According to r2SCAN, HfZr3O8 (space group I-42m) has a formation energy of -3.73 eV/atom.
According to r2SCAN, CuSc4N4 (space group I4/mmm) has a volume of 11.7 Å³/atom.
According to HSE06+D3, Mo2SeS3 (space group P3m1) has a formation energy of -0.91 eV/atom.
According to Eliashberg theory (on r2SCAN's linear response, with PBEsol's spin-orbit correction), HfTa2 (space group P-3m1) (spin-orbit: if heavy) has a superconducting temperature by isotropic Eliashberg theory in r2SCAN, with any correction for spin-orbit coupling of 12.0 K, a superconducting temperature by anisotropic Eliashberg theory in r2SCAN, with any correction for spin-orbit coupling of 12.3 K, an electron-phonon coupling λ of 1.45, a logarithmic mean energy of the phonons that couple of 9.7 meV, a Sommerfeld coefficient γ in r2SCAN, with any correction for spin-orbit coupling of 23.94 mJ/(mol K²) and a London penetration depth without defects in r2SCAN, with any correction for spin-orbit coupling of 61 nm.
According to r2SCAN+U, Mg2FeF6 (space group P42/mnm) (remark: the magnetic order is undecided) has a largest atomic moment of 3.48 μB, a magnetisation of 0.46 T and a lead of parallel spins over the best other order of 0.0 meV per magnetic atom.
At the r2SCAN level, LiAg3In4Te8 (space group P-4) (temperature: 300) shows a lattice thermal conductivity along c at 300 K by the Boltzmann equation in r2SCAN of 1.60 W/(m K).
According to anisotropic Eliashberg theory in r2SCAN, rock salt InAs has a superconducting temperature by anisotropic Eliashberg theory in r2SCAN, with any correction for spin-orbit coupling of 9.2 K.
According to r2SCAN, Tc7C (space group P2_1) has a magnetic moment of 0.00 μB/atom.
According to HSE06, RhSCl (space group P-3m1) has a complexity factor of the holes in HSE06 of 1.1, a hole mass in HSE06, in the lightest direction of 1.10 mₑ, a hole mass in HSE06, in the heaviest direction of 5.40 mₑ, a least vertical distance from the holes' band to the next, near its edge, in HSE06 of 1.74 eV, an assured complexity factor of the holes in HSE06 of 1.1 and an assured density-of-states mass of the holes in HSE06 of 1.57 mₑ.
At the r2SCAN+U level, NaTaMoO6 (space group P1) shows a volume of 12.7 Å³/atom.
At the r2SCAN+rVV10 level, V2Mo2O11 (space group Imm2) shows a bulk modulus of 65 GPa.
According to r2SCAN, CrSi2O5 (space group Pnma) (temperature: 300) (remark: without scattering by spins) has a lattice thermal conductivity in its best direction at 300 K by the Boltzmann equation in r2SCAN of 7.52 W/(m K), a mean lattice thermal conductivity with one isotope of each element at 300 K by the Boltzmann equation in r2SCAN of 4.13 W/(m K), a lattice thermal conductivity along a at 300 K by the Boltzmann equation in r2SCAN of 1.43 W/(m K), a lattice thermal conductivity along b at 300 K by the Boltzmann equation in r2SCAN of 7.52 W/(m K) and a lattice thermal conductivity along c at 300 K by the Boltzmann equation in r2SCAN of 3.35 W/(m K).
At the r2SCAN+rVV10 level, Au3NbTe4 (space group P2/m) shows a calculated band gap of 0.00 eV.
According to a photodiode's simulation (drift-diffusion, with HSE06's gap and AMSET on r2SCAN's bands), SnGe2N4 (space group R-3m) (wavelength: 355, thickness: 2000, diameter: 50, bias: 3, gap: HSE06, bands: semilocal) has a photodiode bandwidth of 13.36 GHz, a quantum efficiency at 355 nm of 98 %, a bandwidth-efficiency product of 13.08 GHz and a saturation current density of 1376.3 A/cm².
At the HSE06+D3 level, SnS2 (space group R-3m) shows a volume of 22.0 Å³/atom.
At the r2SCAN+U level, CuO (space group P4_2/mmc) shows a formation energy of -0.80 eV/atom. Experiment gives CuO (monoclinic, C2/c) a formation enthalpy of -155 kJ/mol (298 K).
At the r2SCAN level, Ca2In2Te3 (space group R-3m) shows a volume of 32.5 Å³/atom.
According to r2SCAN, B1 MgO (temperature: 300, grain: 2) has a lattice thermal conductivity in its best direction at 300 K by the Boltzmann equation in r2SCAN of 58.12 W/(m K), a mean lattice thermal conductivity with one isotope of each element at 300 K by the Boltzmann equation in r2SCAN of 66.31 W/(m K), a share of the heat-carrying phonons' scattering that is by four-phonon collisions at 300 K by the Boltzmann equation in r2SCAN of 10.3 %, a free path beyond which half of the heat is carried at 300 K by the Boltzmann equation in r2SCAN of 43.5 nm, a lattice thermal conductivity along a at 300 K by the Boltzmann equation in r2SCAN of 58.12 W/(m K) and a lattice thermal conductivity along b at 300 K by the Boltzmann equation in r2SCAN of 58.12 W/(m K). Experimentally, MgO (Fm-3m) has a thermal conductivity of 38 W/(m K) (ceramic, 298 K).
According to r2SCAN, Ti2ReOs (space group Fm-3m) has a resistivity at 300 K of a square wire 8 nm wide in r2SCAN of 18.0 μΩ cm.
At the r2SCAN level, ZrGe2O6 (space group P42/mnm) shows an electronic permittivity by r2SCAN of 4.36.
According to HSE06, La3AgIn2Se8 (space group Pmc21) has a calculated least direct gap of 1.47 eV.
At the perturbation theory (r2SCAN) level, tetragonal CsN3 (space group I4/mcm) (temperature: 600, bands: hse06, carriers: holes, doping: 19) shows an electronic permittivity, as AMSET was given it of 2.5.
According to the Bethe-Salpeter equation (on r2SCAN's bands), Cu4Mg2HfTiO8 (space group C2) has a binding energy of the lowest singlet exciton by the Bethe-Salpeter equation of 0.526 eV, a total oscillator strength of the first bright exciton of 0.25 per nm³, a best-polarised oscillator strength of the first bright exciton of 0.8 per nm³ and a height of the lowest singlet exciton above the lowest triplet of 65.9 meV.
At the r2SCAN level, NbMoSi4 (space group P4/mmm) shows a bulk modulus of 199 GPa.
At the r2SCAN+D4 level, AlGeS (space group R-3m) shows a volume of 22.2 Å³/atom.
At the r2SCAN level, the (111) surface of CaMnB4 (space group Pbam) shows a surface energy of 2.15 J/m2.
At the r2SCAN level, Ca9Sn3O2 (space group P-3m1) shows a shear modulus of 43 GPa and a Young's modulus of 100 GPa.
According to r2SCAN+rVV10, Li2PbSnTe3 (space group R-3m) has a density of 5.97 g/cm³, an energy above competing phases of 15 meV/atom and a cohesive energy of 3.19 eV/atom.
According to r2SCAN+rVV10, the (1-21) surface of Cs2Rb2Te3S3 (space group P1) has a surface energy of 0.30 J/m2.
According to fully quasi-harmonic phonons in HSE06 (with r2SCAN's k-mesh correction), SiPN3 (space group Pna2_1) has a mean linear thermal expansion at 300 K in the full quasi-harmonic approximation by HSE06 of 0.9 10⁻⁶/K.
At the DD-r2SCANH with spin-orbit coupling level, BiSbS3 (space group C2/m) shows an excess of the least direct gap over the band gap by DD-r2SCANH of 0.20 eV.
According to r2SCAN, LaScN2 (space group P4/nmm) (no spin) has a calculated band gap of 0.28 eV.